First-principles data

1. BiCa₄AsO [No. 63]: DFT-HSE06 (remark: doubtful: it includes the strain energy of another functional's geometry) E_mix (ref. Ca₄Bi₂O and Ca₄As₂O, both I4/mmm) 17.92 meV/atom